First-principles data

When thermal ALD of Rh on Rh(111) from Rh(acac)(CO)2, then HI, then H2 (doses: 10 Pa for 2 s then 100 Pa for 10 s then 100 Pa for 10 s, with 5 s purges, acac: acetylacetonate) is calculated with a mean-field microkinetic model on r²SCAN+rVV10//rev-vdW-DF2 (worse than guessing on published processes) (remark: this model missed its lab check; the model has no sink for the precursor's carbon, so any that stays limits growth; saturation is unsure, as dense layers rebuild the surface; the slab's lower magnetic state isn't used; no growth of Rh; that may be false, as this functional puts deposition too far uphill), the net number of Rh atoms deposited per unit area per cycle at 100 °C is 0.00 atoms/nm².